* m-ZrO₂ (-111) slab in vacuum (P21/c, 6 cation layers), bare 2×1 supercell of 89 Å² with 2 La substituting for Zr and 1 O vacancy, dopants in cation layer 2 from the surface: r2SCAN+rVV10 (remark: not checked against measurements) mean Δ bond vector, doped vs undoped, in cation layer 1 from the dopant-side face 0.20 Å, mean Δ bond vector, doped vs undoped, in cation layer 2 from the dopant-side face 0.31 Å, mean Δ bond vector, doped vs undoped, in cation layer 3 from the dopant-side face 0.10 Å, mean Δ bond vector, doped vs undoped, in cation layer 4 from the dopant-side face 0.05 Å, mean Δ bond vector, doped vs undoped, in cation layer 5 from the dopant-side face 0.02 Å, mean Δ bond vector, doped vs undoped, in cation layer 6 from the dopant-side face 0.02 Å
* unsupported 6-cation-layer ZrO₂ (101) slab cleaved from the tetragonal P42/nmc phase, indexed to lattice parameters 3.6, 3.6 and 5.2 Å, clean slab, each 45 Å² surface cell containing 1 O vacancy and 1 Mg on outermost-layer Zr sites: r2SCAN+rVV10 (remark: not checked against measurements) mean Δ bond vector, doped vs undoped, in cation layer 1 from the dopant-side face 0.54 Å, mean Δ bond vector, doped vs undoped, in cation layer 2 from the dopant-side face 0.23 Å, mean Δ bond vector, doped vs undoped, in cation layer 3 from the dopant-side face 0.06 Å, mean Δ bond vector, doped vs undoped, in cation layer 4 from the dopant-side face 0.01 Å, mean Δ bond vector, doped vs undoped, in cation layer 5 from the dopant-side face 0.01 Å, mean Δ bond vector, doped vs undoped, in cation layer 6 from the dopant-side face 0.01 Å